Simulation summary

When Zr diffusion along the Σ11 (113)[1-10] symmetric tilt grain boundary in fcc Al is calculated with GGA-PBEsol (remark: the same calculation in r2SCAN missed its lab check), the E_seg relative to the most stable bulk Al site (negative = bound) is -0.34 eV.